Compound	System	Functional	Remark	Result
dimerized Ge(100)-(2×1) surface saturated with one H atom per dimer atom	reaction Ge-H* + MoCl5 → Ge-MoCl4* + HCl, 1.28 nm² supercell, gas pressure 10 Pa	transition-state theory on HSE06-D3(BJ)//r²SCAN+rVV10	not checked against measurements	E_A (Arrhenius) for volatile product desorption at 250 °C 0.22 eV; log10 of the desorption rate constant of the gaseous product in s⁻¹ at 250 °C 12.4
amorphous WO3 with 4.1 OH per nm² (a model of tungsten's native oxide), carrying the product of O-H* + Mo(MeCp)(CO)2(NO) → O-Mo(CO)2(NO)* + MeCpH	reaction Mo(CO)2(NO)* + H2 → Mo(CO)(NO)(H2)* + CO, 1.46 nm² cell, gas at 10 Pa	transition-state theory on r²SCAN+rVV10	not checked against measurements; one patch of a glass that a learned potential made; the precursor's own reaction is doubtful	E_A (Arrhenius) for volatile product desorption at 250 °C 0.11 eV; log10 A (s⁻¹) for desorption of the gaseous product at 250 °C 13.9; log10 of the desorption rate constant of the gaseous product in s⁻¹ at 250 °C 12.8
amorphous HfO2 with 6.7 OH/nm²	reaction O-H* + Hf(OiPr)4 → O-Hf(OiPr)3* + iPrOH (Hf(OiPr)4 = tetraisopropoxohafnium) at a full inhibitor layer of bis(dimethylamino)dimethylsilane (bound by SiMe2(NMe2)2 + H* → SiC4H12N* + C2H7N; 1.7 per nm²), 1.19 nm² supercell, gas pressure 10 Pa	transition-state theory on ωB97M-V//r²SCAN+rVV10	not checked against measurements; a surface atom is drawn up, over an unknown barrier; one patch of a glass that a learned potential made; with estimated vibrations	E_A (Arrhenius) for volatile product desorption at 250 °C 0.79 eV; log10 of the desorption rate constant of the gaseous product in s⁻¹ at 250 °C 9.7
Ru(0001), with a quarter layer of O in hcp hollows (2×2)	reaction [C4H9S]* + MoO2Cl2 → Cl* + [C4H9S]MoO2Cl at a full inhibitor layer of butanethiol (bound by BuSH → C4H9S* + ½ H2; 5.7 per nm²), less one molecule per cell,, 1.76 nm² cell, gas at 10 Pa	transition-state theory on r²SCAN+rVV10	not checked against measurements; the reference layer relaxed to a lower form; with estimated vibrations	E_A (Arrhenius) for volatile product desorption at 400 °C 1.64 eV; log10 A (s⁻¹) for desorption of the gaseous product at 400 °C 18.8; log10 of the desorption rate constant of the gaseous product in s⁻¹ at 400 °C 6.6
methyl-functionalized amorphous SiO2 (model of SiOCH) with 2.8 Si-CH3/nm² and 1.4 OH/nm²	reaction O-H* + Cu(dmap)2 → O-Cu(dmap)* + Hdmap (Cu(dmap)2 = bis(1-dimethylamino-2-propoxo)copper), 1.45 nm² supercell, gas pressure 10 Pa	transition-state theory on HSE06-D3(BJ)//r²SCAN+rVV10	not checked against measurements; one patch of a glass that a learned potential made; the slab may have a lower form	E_A (Arrhenius) for volatile product desorption at 250 °C 0.92 eV; log10 of the desorption rate constant of the gaseous product in s⁻¹ at 250 °C 10.4
bare Pt(111)	reaction [C4H9O3P]H* + Hf(NMe2)4 → [C4H9O3P]Hf(NMe2)3* + HNMe2 (Hf(NMe2)4 = tetrakis(dimethylamido)hafnium) at a full inhibitor layer of butylphosphonic acid (bound by BuPO3H2 → PC4H10O3* + ½ H2; 4.8 per nm²), less one molecule per cell,, 1.67 nm² cell, gas at 10 Pa	transition-state theory on rev-vdW-DF2//r²SCAN+rVV10	not checked against measurements; an upper limit; the reference layer relaxed to a lower form; with estimated vibrations	E_A (Arrhenius) for volatile product desorption at 250 °C 1.05 eV; log10 of the desorption rate constant of the gaseous product in s⁻¹ at 250 °C 7.3; log10 of the probability of reaction per gas-surface collision at 250 °C 0.0
Cu2O(100) with 5.6 bridging OH per nm² (a model of copper's native oxide), carrying the product of O-H* + Mo(NtBu)2(NMe2)2 → O-Mo(NtBu)2(NMe2)* + HNMe2	reaction Mo(NtBu)2(NMe2)* + H2 → MoH(NtBu)2* + HNMe2, 1.43 nm² supercell, gas pressure 10 Pa	transition-state theory on optB88-vdW//r²SCAN+rVV10	not checked against measurements	E_A (Arrhenius) for volatile product desorption at 250 °C 0.83 eV; log10 of the desorption rate constant of the gaseous product in s⁻¹ at 250 °C 9.6
pristine W(110)	reaction [C6H5N]H* + Mo(NtBu)2(NMe2)2 → [C6H5N]Mo(NtBu)2(NMe2)* + HNMe2 (Mo(NtBu)2(NMe2)2 = bis(tert-butylimido)bis(dimethylamido)molybdenum) at a full inhibitor layer of aniline (bound by aniline → C6H6N* + ½ H2; 2.7 per nm²), 1.48 nm² supercell, gas pressure 10 Pa	transition-state theory on rev-vdW-DF2//r²SCAN+rVV10	not checked against measurements; with estimated vibrations	E_A (Arrhenius) for volatile product desorption at 250 °C 0.58 eV; log10 of the desorption rate constant of the gaseous product in s⁻¹ at 250 °C 11.3
hydroxylated monoclinic ZrO2(-111), with 4.5 bridging OH per nm², carrying the product of O-H* + MoCp2H2 → O-MoH2(C5H5)* + CpH	reaction MoH2(C5H5)* + H2 → MoH3* + CpH, 1.33 nm² supercell, gas pressure 10 Pa	transition-state theory on rev-vdW-DF2//r²SCAN+rVV10	not checked against measurements	E_A (Arrhenius) for volatile product desorption at 250 °C 1.40 eV; log10 of the desorption rate constant of the gaseous product in s⁻¹ at 250 °C 4.6
hydroxyl-covered hexagonal La2O3(0001) (OH coverage 10.0 nm⁻²)	reaction Ru(dmbd)(CO)3 → Ru(dmbd)(CO)2* + CO (Ru(dmbd)(CO)3 = tricarbonyl(2,3-dimethylbutadiene)ruthenium), 1.20 nm² supercell, gas pressure 10 Pa	transition-state theory on HSE06-D3(BJ)//r²SCAN+rVV10	not checked against measurements; the slab has a lower form; the surface has many forms, and lower ones may exist	E_A (Arrhenius) for volatile product desorption at 250 °C 0.21 eV; log10 of the desorption rate constant of the gaseous product in s⁻¹ at 250 °C 11.9
amorphous TiO2 with 4.1 OH per nm², carrying the product of O-H* + Ru(C6H6)(chd) → O-Ru(C6H6)(chd·H)*	reaction Ru(C6H6)(chd·H)* + H2 → RuH(C6H6)* + chd·H2, 1.46 nm² cell, gas at 10 Pa	transition-state theory on rev-vdW-DF2//r²SCAN+rVV10	not checked against measurements; one patch of a glass that a learned potential made	E_A (Arrhenius) for volatile product desorption at 250 °C 0.45 eV; log10 of the desorption rate constant of the gaseous product in s⁻¹ at 250 °C 12.2
4H-SiC(0001) with 1 ML of H (one atop each surface Si)	reaction Ru(tmm)(CO)3 → Ru(tmm)(CO)2* + CO (Ru(tmm)(CO)3 = tricarbonyl(trimethylenemethane)ruthenium), 0.98 nm² supercell, gas pressure 10 Pa	transition-state theory on optB88-vdW//r²SCAN+rVV10	not checked against measurements; on the hexagonally stacked one of this polytype's two terraces	E_A (Arrhenius) for volatile product desorption at 250 °C 0.11 eV; log10 of the desorption rate constant of the gaseous product in s⁻¹ at 250 °C 12.2
pristine Mo(110)	reaction C3H8N* + H2 → NMe3 + H* at a full inhibitor layer of trimethylamine (bound by NMe3 → C3H8N* + ½ H2; 3.3 per nm²), 1.54 nm² supercell, gas pressure 10 Pa	transition-state theory on rev-vdW-DF2//r²SCAN+rVV10	r2SCAN+rVV10 missed its lab check on layers' densities and losses	E_A (Arrhenius) for volatile product desorption at 250 °C 0.59 eV; log10 of the desorption rate constant of the gaseous product in s⁻¹ at 250 °C 11.4
pristine Cu(111)	reaction [C6H6N]* + Hf(MeCp)2Me2 → Me* + [C6H6N]Hf(MeCp)2Me (Hf(MeCp)2Me2 = dimethylbis(methylcyclopentadienyl)hafnium) at a full inhibitor layer of aniline (bound by aniline → C6H6N* + ½ H2; 5.4 per nm²), 1.48 nm² supercell, gas pressure 10 Pa	transition-state theory on r²SCAN+rVV10	not checked against measurements; a surface atom is drawn up, over an unknown barrier; the separated products may be too high; with estimated vibrations	E_A (Arrhenius) for volatile product desorption at 250 °C 1.19 eV; log10 A (s⁻¹) for desorption of the gaseous product at 250 °C 19.0; log10 of the desorption rate constant of the gaseous product in s⁻¹ at 250 °C 7.6
Si0.5Ge0.5(100) with OH on the Si end and H on the Ge end of each dimer, placed on alternate sides of the row	reaction O-H* + Hf(NMe2)4 → O-Hf(NMe2)3* + HNMe2 (Hf(NMe2)4 = tetrakis(dimethylamido)hafnium), 1.22 nm² supercell, gas pressure 10 Pa	transition-state theory on HSE06-D3(BJ)//r²SCAN+rVV10	not checked against measurements; an upper limit; one random arrangement of the alloy	E_A (Arrhenius) for volatile product desorption at 250 °C 0.59 eV; log10 of the desorption rate constant of the gaseous product in s⁻¹ at 250 °C 13.0
F-terminated amorphous Al2O3 (7.2 F nm⁻²)	reaction [C6H6N]H* + Hf(NMe2)4 → [C6H6N]Hf(NMe2)3* + HNMe2 (Hf(NMe2)4 = tetrakis(dimethylamido)hafnium) at a full inhibitor layer of aniline (bound by aniline → aniline*; 0.9 per nm²), 1.11 nm² supercell, gas pressure 10 Pa	transition-state theory on ωB97M-V//r²SCAN+rVV10	not checked against measurements; one patch of a glass that a learned potential made; the slab has a lower form; with estimated vibrations	E_A (Arrhenius) for volatile product desorption at 250 °C 1.02 eV; log10 of the desorption rate constant of the gaseous product in s⁻¹ at 250 °C 6.4